According to PET-MAD-S 1.6 (machine-learned potential), a neutral vacant S site (site 3 of 7) in Cd7HgS7Se (R3m) (relative to the pure elements, supercell of 48 atoms) has a defect formation enthalpy ΔHf of 3.02 eV.